Simulation summary

[r²SCAN] alpha-zinc phosphate (C2/c): gap slope with pressure = 38.4 meV/GPa, computed gap slope with log volume = -1.16 eV, computed least direct gap slope with log volume = -1.16 eV, hydrostatic bulk modulus = 30.3 GPa
[r²SCAN] NbTaCu6S8 (P-4m2): gap slope with pressure = -1.3 meV/GPa, computed gap slope with log volume = 0.05 eV, hydrostatic bulk modulus = 42.8 GPa
[r²SCAN] strontium thiogallate (SrGa2S4) (Fddd): gap slope with pressure = -9.4 meV/GPa, computed gap slope with log volume = 0.39 eV, computed least direct gap slope with log volume = 0.50 eV, hydrostatic bulk modulus = 41.7 GPa
[r²SCAN] LiYbC2N4 (Pbcn): gap slope with pressure = 3.2 meV/GPa, computed gap slope with log volume = -0.13 eV, computed least direct gap slope with log volume = -0.13 eV, log moment slope with log volume = 0.00, hydrostatic bulk modulus = 42.4 GPa